Compound & Symmetry & System & Method & Result & experiment \\
\hline
ordered InAs$_{0.5}$Sb$_{0.5}$ & No. 156 & -3% uniaxial strain along [0001] & PBE & lattice constant a 4.542 Å; lattice constant c 7.200 Å; density 5.503 g/cm³; mean distance to the nearest neighbour 2.705 Å; shortest distance from As to its first shell of neighbours 2.647 Å; longest distance from As to its first shell of neighbours 2.726 Å & - \\
C15 LaNi2 & Fd-3m & +1.5% biaxial strain in the (111) plane & PBE & lattice constant a 7.413 Å; density 8.363 g/cm³; mean distance to the nearest neighbour 2.735 Å; shortest distance from La to its first shell of neighbours 3.015 Å; longest distance from La to its first shell of neighbours 3.217 Å; strain normal to the (111) plane -1.511 % & unstrained LaNi2 (C15, Fd-3m): a = 7.34 Å \\